Calculated properties

La<sub>8</sub>CuSn<sub>2</sub> intermetallic in P-1, (010) surface, 19.3 Å slab / SG4 / work function φ: 3.06 eV